Computed values

When monoclinic CdSnSi₂O₆ (No. 15) ((001) biaxial strain, ε_∥ = +2.4%, ε_⊥ = 0) is calculated with DFT-r2SCAN, the hole mass (harmonic mean over directions) is 1.539 m_e, the energy relative to the unstrained cell is 8.906 meV/atom and the mean in-plane stress, positive in tension is 4.682 GPa.
When cubic TiO₂ (titanium(IV) oxide) (No. 225) (with the lattice vectors of ZrO₂) is calculated with LDA (VWN), the hole mass (harmonic mean over directions) is 0.581 m_e. In the lab, unstrained TiO2 (anatase, I41/amd) shows a hole mass of 0.8 m_e.
When cubic ordered Cs₀.₅Li₀.₅TaO₃ (No. 225) is calculated with DFT-PBE (remark: doubtful), the hole mass (harmonic mean over directions) is 1.538 m_e.
When monoclinic ordered CaBr₁.₅Cl₀.₅ (No. 6) (uniaxial strain ∥ [001]: -1.2%) is calculated with revTPSS (remark: doubtful), the hole mass (harmonic mean over directions) is 1.417 m_e.